Computed values

## tetragonal potassium sodium niobium selenide K2NaNbSe4 (I-42m)
SevenNet-0 (machine-learned potential) results
remark: without LO-TO splitting
highest zone-center phonon: 289 cm⁻¹

## rhombohedral Ga7P2As3Sb2 (R3m), fixed In7P2As3Sb2 cell
PET-MAD-S 1.6 (machine-learned potential) results
remark: without LO-TO splitting
highest zone-center phonon: 296 cm⁻¹

## monoclinic Li2HgSnTeSe3 (Cm)
PET-OMat-S (machine-learned potential) results
remark: without LO-TO splitting
highest zone-center phonon: 335 cm⁻¹

## trigonal Hg3Zn3S4Se2 (P3m1)
r2SCAN results
remark: without LO-TO splitting
highest zone-center phonon: 326 cm⁻¹

## tetragonal Mn-Fe-Zn compound MnFeZn4 (P4/mmm), uniaxial strain ε = +0.8% along [100]
r2SCAN results
remark: without LO-TO splitting
highest zone-center phonon: 237 cm⁻¹

## rhombohedral Al4BAs3Sb2 (R3m), P = 1 GPa
r2SCAN results
remark: without LO-TO splitting
highest zone-center phonon: 624 cm⁻¹

## LaIr (R-3m)
optB88-vdW results
remark: without LO-TO splitting
highest zone-center phonon: 206 cm⁻¹

## YSi2 (P6/mmm), +0.8% uniaxial strain along [0001]
r2SCAN results
remark: without LO-TO splitting
highest zone-center phonon: 407 cm⁻¹

## orthorhombic Ag-Al compound Ag4Al (Immm)
GAM results
remark: without LO-TO splitting
highest zone-center phonon: 240 cm⁻¹

## Mg4CdTe5 (I-4m2)
PET-OMAD-S (machine-learned potential) results
remark: without LO-TO splitting
highest zone-center phonon: 275 cm⁻¹

## trigonal In3Al3Sb5As (P3m1)
PET-OMAD-S (machine-learned potential) results
remark: without LO-TO splitting
highest zone-center phonon: 333 cm⁻¹

## NbIrSi (F-43m)
r2SCAN results
remark: without LO-TO splitting
highest zone-center phonon: 286 cm⁻¹

## Hg5S4Te (R3m)
r2SCAN results
remark: without LO-TO splitting
highest zone-center phonon: 275 cm⁻¹

## tetragonal Hf-V-In compound Hf2VIn (P4/mmm)
PET-OMat-S (machine-learned potential) results
remark: without LO-TO splitting
highest zone-center phonon: 188 cm⁻¹

## orthorhombic Al4PAsSb2 (Pmm2)
HSE06 results
remark: without LO-TO splitting
highest zone-center phonon: 405 cm⁻¹

## rhombohedral SnGe4Se4Te (R3m)
r2SCAN+rVV10 results
remark: without LO-TO splitting
highest zone-center phonon: 202 cm⁻¹

## monoclinic InGa3NAs3 (Pm), +1% equibiaxial strain in (010)
r2SCAN results
remark: without LO-TO splitting
highest zone-center phonon: 535 cm⁻¹

## Lu2In2Se5S (Cm)
PET-OMAD-S+D3(BJ) (machine-learned potential) results
remark: without LO-TO splitting
highest zone-center phonon: 300 cm⁻¹

## Pd2PtAu (P4/mmm), on the lattice of Pd2CoAu
r2SCAN results
remark: without LO-TO splitting
highest zone-center phonon: 225 cm⁻¹

## monoclinic InGa5Te3Se3 (Cm)
HSE06+D3(BJ) results
remark: without LO-TO splitting
highest zone-center phonon: 301 cm⁻¹

## rhombohedral BeHg3TeS3 (R3m), uniaxial strain ε = -0.8% along [1-100]
r2SCAN results
remark: without LO-TO splitting
highest zone-center phonon: 511 cm⁻¹

## trigonal In3PAsSb (P3m1)
PET-MAD-S 1.6 (machine-learned potential) results
remark: without LO-TO splitting
highest zone-center phonon: 301 cm⁻¹

## tetragonal strontium ruthenium arsenide SrRu2As2 (I4/mmm)
PET-OMat-S (machine-learned potential) results
remark: without LO-TO splitting
highest zone-center phonon: 264 cm⁻¹

## MgLa2GeO6 (R-3), +3% uniaxial strain along [11-20]
PBEsol results
remark: without LO-TO splitting
highest zone-center phonon: 688 cm⁻¹

## tetragonal beryllium monoxide (P4_2/mnm), uniaxial strain ε = -1% along [110]
PBEsol results
remark: without LO-TO splitting
highest zone-center phonon: 970 cm⁻¹
measured: unstrained BeO (bromellite, P63mc): highest zone-centre phonon 1097 cm⁻¹ (Raman)

## tetragonal lanthanum gold silicide LaAu2Si2 (I4/mmm)
optPBE-vdW results
remark: without LO-TO splitting
highest zone-center phonon: 406 cm⁻¹

## tetragonal rubidium sodium zinc phosphide RbNaZn2P2 (P4mm)
PET-OMat-S (machine-learned potential) results
remark: without LO-TO splitting
highest zone-center phonon: 287 cm⁻¹

## orthorhombic CuSbS (Pmn2_1)
MACE-MPA-0 (machine-learned potential) results
remark: without LO-TO splitting
highest zone-center phonon: 269 cm⁻¹

## Ga2Al2PSb3 (Amm2)
PET-OMat-S (machine-learned potential) results
remark: without LO-TO splitting
highest zone-center phonon: 369 cm⁻¹

## tetragonal barium indium oxide BaIn2O4 (I4_1/amd)
r2SCAN+D3(BJ)-ATM results
remark: without LO-TO splitting
highest zone-center phonon: 602 cm⁻¹

## rhombohedral Sb4Se3 (R-3m), [1-100] axis strained by +2%, remaining dimensions unchanged
MACE-MPA-0+D3(BJ) (machine-learned potential) results
remark: without LO-TO splitting
highest zone-center phonon: 173 cm⁻¹

## Nb3C (Immm)
SevenNet-0 (machine-learned potential) results
remark: without LO-TO splitting
highest zone-center phonon: 625 cm⁻¹